Computed values

cubic ZrIrSb (space group F-43m) was studied in r2SCAN meta-GGA, where its enthalpy of formation equals -1.11 eV per atom.